When cubic UNiBa2O6 (space group Fm-3m, no. 225) is calculated with r2SCAN+U, Reuss's bound at 300 K, the r2SCAN+U Reuss bulk modulus BR at 300 K is 118.6 GPa. When orthorhombic nickel orthoarsenate is calculated with r2SCAN+U, Reuss's bound at 300 K, the r2SCAN+U Reuss bulk modulus BR at 300 K is 145.2 GPa. When braunite Mn7SiO12 is calculated with r2SCAN+U, Reuss's bound at 300 K, the r2SCAN+U Reuss bulk modulus BR at 300 K is 174.0 GPa. We ran r2SCAN+U, Reuss's bound at 300 K on trigonal NiAsO3 (space group P-31m, no. 162) and found that its r2SCAN+U Reuss bulk modulus BR at 300 K is 96.9 GPa.